rhombohedral Sb2Se3, neutral Sb vacancy (V_Sb), supercell of 35 atoms
functional: PBE+D3(BJ)
mean outward NN displacement Δr around the defect: -0.004 Å
maximum displacement of a host atom from its unrelaxed position: 0.121 Å

Hf2S3Se (Cm)
functional: r2SCAN+D3(BJ)+SOC
mean atomic volume: 23.1 Å3/atom

AlGaO3 (R3c), Zn on the Ga site (Zn_Ga), 1-in-8 replacement
functional: DFT (PBE)
total magnetic moment per cell: 1 μ_B
maximum local spin moment: 0.092 μ_B

Ru, (0001) surface plane, t_film = 10.6 Å
functional: EAM (force field)
surface energy σ: 3.03 J/m2

ReVSi4 (C2/m), (100) surface plane, t_film = 15.3 Å
functional: DFT (PBEsol)
mean nearest-neighbor separation: 2.511 Å
film thickness (nucleus to nucleus): 14.00 Å
shortest interatomic contact: 2.490 Å

HfGe2N4 (Fd-3m)
functional: r2SCAN meta-GGA
mean atomic volume: 11.1 Å3/atom

ZrN (I4/mmm), neutral H interstitial (H_i), biaxially strained by -3% in the (001) plane, supercell of 32 atoms, zirconium-rich
functional: DFT (PBE)
E_form: 1.68 eV

tetragonal WSi2 (I4/mmm), (001) surface, 7.9 Å film
functional: DFT-LDA
near-Fermi-level density of states (DOS, window half-width ≈ 0.2 eV): 0.602 states/eV per atom